First-principles data

Compound & Case & Functional & C_Q(⁶⁷Zn) [MHz] & Local spin population from Voronoi analysis [electrons] \\
\hline
zinc monoxide (ZnO) & copper-lithium pair (CuZn–LiZn), charge -1, spin 1/2, about Cs symmetry, nucleus: Zn with 4 O at 1.97 to 1.98 Å, 3.25 Å from the atom with the most spin, mean of 2 alike & r2SCAN on HSE06 geometries & -0.67 & 0.004 \\